DFT results

Calculations on CaCu2P4 in Fddd with DFT-r2SCAN yield an interband ε2 (0.5 eV) of 8.2, an interband ε2 (0.75 eV) of 6.4, an interband ε2 (1 eV) of 5.4, an interband ε2 (1.25 eV) of 5.4, an interband ε2 (1.5 eV) of 5.6 and an interband ε2 (2 eV) of 7.2.

Calculations on HfPd5Sn in P4/mmm with DFT-r2SCAN yield an interband ε2 (0.5 eV) of 4.1, an interband ε2 (0.75 eV) of 21, an interband ε2 (1 eV) of 28, an interband ε2 (1.25 eV) of 22, an interband ε2 (1.5 eV) of 28 and an interband ε2 (2 eV) of 41.

Calculations on the Sr-Pt-Cd compound Sr2Pt2Cd in Immm, #71 with DFT-r2SCAN yield an interband ε2 (0.5 eV) of 18, an interband ε2 (0.75 eV) of 26, an interband ε2 (1 eV) of 22, an interband ε2 (1.25 eV) of 13, an interband ε2 (1.5 eV) of 11 and an interband ε2 (2 eV) of 10.

Calculations on BiInS2 (bismuth indium sulfide) in P2_1/m, #11 with r2SCAN+rVV10 yield an interband ε2 (3 eV) of 9.8 and an interband ε2 (5 eV) of 11.